wurtzite BeO (P63mc), P on O's site, charge -1, no free-carrier scattering, 1e20 defects/cm³, averaged over directions by r2SCAN + T-matrix and Boltzmann transport (remark: this method missed its lab check on dopants that give free carriers; the defect's scattering is probably a little low; the change in the bonds probably reaches beyond the atoms calculated) → lattice thermal conductivity at 300 K (with only the defect's force-constant change) 195 W/(m K)